DFT results

Crystal, Symmetry, Method, Magnetic moment per atom [μB/atom]
FeMn₃Cr₂, Amm2, PBE, 0.0